Simulation summary

antipolar orthorhombic Pbca HfO2 with a tin cation fraction of 25%, relaxed lattice parameters and positions (zero stress), one Hf24Sn8O64 SQS, no configurational averaging; r2SCAN+rVV10; volume per cation site: 32.81 Å³
methylated amorphous SiO2 (a model of SiOCH), with 2.8 Si-CH3 and 1.4 OH per nm², carrying the product of C-H* + RuO4 → C-(RuO4·H)*, reaction RuO2(OH)(μ-O)* + H2 → RuHO(OH)2(μ-O)*, 1.45 nm² cell; r2SCAN+rVV10 (remark: one patch of a glass that a learned potential made; the slab may have a lower form); bond distance of the new H-O bond in the final state: 0.97 Å; bond distance of the new Ru-H bond in the final state: 1.59 Å